First-principles data

Formula & Space group & Method & c44 [GPa] \\
\hline
Rb2InScSe4 & I-42m & PET-OMat-S (machine-learned potential) & 6.52 \\